Simulation summary

| formula | symmetry | case | functional | result |
|---|---|---|---|---|
| Zn<sub>4</sub>CoMn | P4/mmm | uniaxially strained by -3% along [100] | vdW-DF2 | density of states within about 0.2 eV of the Fermi energy 0.604 states/eV per atom; spin polarisation in the vicinity of the Fermi level -26.49 %; maximum local spin moment 2.453 μ_B |
| Ba<sub>4</sub>PO | P2/m | - | BEEF-vdW | calculated bandgap energy 0.00 eV |
| HfSc<sub>2</sub>O<sub>5</sub> | C2/c | - | hybrid DFT (HSE06) | calculated bandgap energy 5.83 eV |
| Nb<sub>2</sub>CN | P3m1 | - | MGGAC | calculated bandgap energy 0.00 eV |